First-principles data

We ran r²SCAN on H_O in sapphire (alumina) (charge +1) and found that its H–Al distance to the 2 nearest Al neighbors is 1.90 Å, its radial force constant k_r between H and each of its 2 nearest Al neighbours is -0.1 eV/Å², its 3rd to 4th shortest H–Al interatomic distance is 2.16 Å and its H–Al bond-stretching force constant k (3rd–4th closest Al atoms) is -1.4 eV/Å².